Calculated properties

clean (110) facet of W, reaction C4H9S* + H2O → BuSH + OH* at a full inhibitor layer of butanethiol (bound by BuSH → C4H9S* + ½ H2; 6.1 per nm²), supercell area of 1.48 nm²
functional: optB88-vdW//r2SCAN+rVV10
remark: r2SCAN+rVV10 missed its lab check on layers' densities and losses
E_TS relative to the separated reactants: 0.39 eV
energy of the adsorbed products relative to the separated reactants: 0.20 eV
ΔE_rxn (separated reactants → separated products): 1.49 eV
desorption energy E_des of the gas-phase product: 1.30 eV

clean (111) facet of Cu, (cyclopentadienyl)trimethoxohafnium adsorbed on a full inhibitor layer of acetylacetone (enol) (bound by Hacac → C5H7O2* + ½ H2; 2.7 per nm²), cell footprint 1.48 nm², gas pressure set to 10 Pa
functional: transition-state theory on r2SCAN+rVV10
remark: not checked against measurements; the inhibitors move aside, over an unknown barrier; with estimated vibrations
log10 of the equilibrium fractional coverage by the intact molecule at 250 °C, ignoring reactions: -9.1

bare Ru(0001), reaction HfCp2Me2 → C12H15Hf* + H* (by C-H scission; HfCp2Me2 = bis(cyclopentadienyl)dimethylhafnium) at a full inhibitor layer of butanethiol (bound by BuSH → C4H9S* + ½ H2; 5.7 per nm²), less one molecule per cell,, 1.57 nm² cell, gas at 10 Pa
functional: transition-state theory on r2SCAN+rVV10
remark: not checked against measurements; an unconfirmed saddle; the inhibitors move aside, over an unknown barrier; with estimated vibrations
activation energy for reaction out of the adsorbed state from the Arrhenius equation at 250 °C: 1.45 eV
base-10 logarithm of the Arrhenius A factor for reaction from the adsorbed precursor state in s⁻¹ at 250 °C: 10.6
base-10 logarithm of the unimolecular rate constant from the adsorbed state in s⁻¹ at 250 °C: -3.4
log10 of the reverse rate constant in s⁻¹ at 250 °C: 4.6
log10 of the reactive uptake coefficient at 250 °C: -16.0

bare TiN(100) slab, reaction [C5H8N]* + Ru(tmm)(CO)3 → [C5H8N]Ru(tmm)(CO)2* + CO (Ru(tmm)(CO)3 = tricarbonyl(trimethylenemethane)ruthenium) at a full inhibitor layer of pentanenitrile (bound by BuCN → C5H8N* + ½ H2; 2.8 per nm²), supercell area of 1.78 nm²
functional: rev-vdW-DF2//r2SCAN+rVV10
remark: not checked against measurements; its electronic state is in doubt
activation energy E_a referenced to the adsorbed state: 1.85 eV

amorphous HfO2 with 6.7 OH per nm², full inhibitor layer of p-toluidine (bound by toluidine + OH* → C7H8N* + H2O), 1.19 nm² cell, 4.2 molecules per nm²
functional: ωB97M-V//r2SCAN+rVV10
remark: r2SCAN+rVV10 missed its lab check on layers' densities and losses; one patch of a glass that a learned potential made; the full layer is unfavourable at 200 °C and 100 Pa
mean energy of reaction per molecule: 0.16 eV

clean (0001) facet of Co, MoCl5 adsorbed on a full inhibitor layer of butanal (bound by butanal → C4H7O* + ½ H2; 6.1 per nm²), supercell area of 1.47 nm²
functional: rev-vdW-DF2//r2SCAN+rVV10
remark: not checked against measurements; the adsorbed precursor is ionized, so this holds only at about one per cell
energy of molecular adsorption, with negative values meaning bound: -0.87 eV

wurtzite CoO(0001) with 5.7 bridging OH per nm² (a model of cobalt's native oxide), reaction MoO2Cl2 → MoO2Cl* + Cl* at a full inhibitor layer of aniline (bound by aniline + OH* → C6H6N* + H2O; 3.6 per nm²), 1.40 nm² cell, gas at 10 Pa
functional: transition-state theory on optB88-vdW//r2SCAN+rVV10
remark: not checked against measurements; a higher saddle may lie on the way; from a constrained structure, not a true saddle; the product can fall back, so it assumes a further step that takes 1 s; this method nearly closes the oxide's gap; with estimated vibrations
log10 of the net rate per site in s⁻¹ at 250 °C, ignoring competing reactions: -1.9
log10 of the net rate per site in s⁻¹ at 400 °C, ignoring competing reactions: -1.3
log10 of the net rate per site in s⁻¹ at 550 °C, ignoring competing reactions: -2.0

amorphous SiO2 with a methylated surface, used as a model of SiOCH, having 2.8 Si-CH3 and 1.4 OH per square nanometer, reaction O-H* + Ru(tmm)(CO)3 → O-Ru(CO)3(tmm·H)* (Ru(tmm)(CO)3 = tricarbonyl(trimethylenemethane)ruthenium) at a full inhibitor layer of 1,3-diisopropylimidazol-2-ylidene (bound by IiPr + H* → C9H17N2*; 0.7 per nm²), supercell area of 1.45 nm²
functional: ωB97M-V//r2SCAN+rVV10
remark: not checked against measurements; one patch of a glass that a learned potential made; the slab may have a lower form
E_TS relative to the separated reactants: 2.25 eV
activation energy E_a referenced to the adsorbed state: 2.85 eV
inhibitor-induced shift in transition-state energy (inhibited minus uninhibited surface, each at its best site): 1.62 eV
energy of the adsorbed products relative to the separated reactants: 0.92 eV